Simulation summary

Q: What does LAK on r²SCAN geometries give for an O atom (bonded to 1 In, 1 Ga and 1 Zn; to 1 Ga and 2 Zn without the defect; 3.00 Å from the defect) at an O vacancy holding one H (charge +1; as H on metal; the missing O was bonded to 1 Ga and 2 Zn; nearest metals Zn at 1.9 Å, Zn at 2.1 Å, Ga at 2.1 Å, Zn at 2.8 Å and In at 3.3 Å) in amorphous InGaZnO₄ (remark: such values missed their lab check; a learned potential made the glass; includes a lasting rearrangement of the glass)?
A: The ¹⁷O quadrupolar coupling constant C_Q is -3.39 MHz.